Q: What does PBE0-D3(BJ)//ωB97X-D3(BJ) give for electron-induced dipolar dissociation (DD) of an isolated Rh(OAc) molecule into Rh⁺ and [OAc]⁻ (remark: not checked against measurements; an atom's spin-orbit lowering may be too small)?
A: The reaction threshold energy from thermochemistry at 0 K is 7.89 eV.

Task: estimate the ωB97M-V//ωB97X-D3(BJ) result for the gas-phase dissociative ionization e⁻ + acac → CH3CCHC(O)CH3⁺ + O + 2 e⁻ (parent molecule: the neutral radical of the acetylacetonato ligand) (remark: not checked against measurements).
Answer: reaction threshold energy from thermochemistry at 0 K 12.90 eV

Task: estimate the r2SCAN-D4//ωB97X-D3(BJ) result for the gas-phase dissociative electron attachment e⁻ + InMe3(NH3) → InMe3⁻ + NH3 (remark: not checked against measurements).
Answer: reaction threshold energy from thermochemistry at 0 K 0.30 eV

Task: estimate the r2SCAN-D4//ωB97X-D3(BJ) result for dissociative electron ionisation of isolated RuH(PF₃)₂ (products: RuH(PF₃), PF₃⁺, 2 e⁻) (remark: not checked against measurements).
Answer: reaction threshold energy from thermochemistry at 0 K 12.87 eV

Task: estimate the r2SCAN-D4//ωB97X-D3(BJ) result for the gas-phase dissociative ionization e⁻ + AlH2(OEt) → AlH2⁺ + OEt + 2 e⁻ (remark: not checked against measurements; a structure keeps a stray imaginary mode).
Answer: reaction threshold energy from thermochemistry at 0 K 11.91 eV

Q: What does PBE0-D3(BJ)//ωB97X-D3(BJ) give for the gas-phase ion-pair formation e⁻ + Nb(O)Me3 → NbMe3⁺ + O⁻ + e⁻ (remark: not checked against measurements)?
A: The reaction threshold energy from thermochemistry at 0 K is 12.84 eV.

Task: estimate the CCSD(T)//ωB97X-D3(BJ) result for the gas-phase dissociative ionization e⁻ + SiMe3(OH) → SiMe3 + OH⁺ + 2 e⁻ (remark: not checked against measurements).
Answer: reaction threshold energy from thermochemistry at 0 K 18.55 eV

Task: estimate the B2GP-PLYP-D3(BJ)//ωB97X-D3(BJ) result for the gas-phase dissociative ionization e⁻ + Nb(NtBu)F2 → NbF2 + NtBu⁺ (rearranged) + 2 e⁻ (remark: not checked against measurements).
Answer: reaction threshold energy from thermochemistry at 0 K 11.49 eV

Task: estimate the ωB97M-V//ωB97X-D3(BJ) result for the gas-phase dissociative ionization e⁻ + AlEtCl → AlEt + Cl⁺ + 2 e⁻ (remark: not checked against measurements).
Answer: reaction threshold energy from thermochemistry at 0 K 16.56 eV

Q: What does ωB97M-V//ωB97X-D3(BJ) give for the gas-phase dissociative ionization e⁻ + GeH2Me → GeH2⁺ (as loosely held pieces) + CH3 + 2 e⁻ (remark: not checked against measurements)?
A: The reaction threshold energy from thermochemistry at 0 K is 10.83 eV.

Q: What does ωB97M-V//ωB97X-D3(BJ) give for the gas-phase dissociative electron attachment e⁻ + PdH(acac) → Pd(acac)⁻ + H (acac: acetylacetonato) (remark: not checked against measurements)?
A: The reaction threshold energy from thermochemistry at 0 K is 1.34 eV.

Task: estimate the B2GP-PLYP-D3(BJ)//ωB97X-D3(BJ) result for the gas-phase electron-impact dissociative ionization SrI₂ + e⁻ → I⁺ + SrI + 2e⁻ (remark: not checked against measurements).
Answer: reaction threshold energy from thermochemistry at 0 K 13.83 eV

Q: What does B2GP-PLYP-D3(BJ)//ωB97X-D3(BJ) give for dissociative attachment of an electron to an isolated Nb(SH) molecule yielding SH⁻ and atomic Nb (remark: not checked against measurements)?
A: The reaction threshold energy from thermochemistry at 0 K is 1.46 eV.

Q: What does r2SCAN-D4//ωB97X-D3(BJ) give for the gas-phase ion-pair formation e⁻ + BHEt → BEt⁺ (rearranged) + H⁻ + e⁻ (remark: not checked against measurements)?
A: The reaction threshold energy from thermochemistry at 0 K is 10.83 eV.

Q: What does r2SCAN-D4//ωB97X-D3(BJ) give for the gas-phase ion-pair formation e⁻ + AuMe(C2H4) → AuMe⁻ + C2H4⁺ + e⁻ (remark: not checked against measurements)?
A: The reaction threshold energy from thermochemistry at 0 K is 10.80 eV.

Q: What does PBE0-D3(BJ)//ωB97X-D3(BJ) give for the production of SH⁻ plus SiF₂ by dissociative attachment of a free electron to vapor-phase SiF₂(SH) (remark: not checked against measurements)?
A: The reaction threshold energy from thermochemistry at 0 K is -0.24 eV.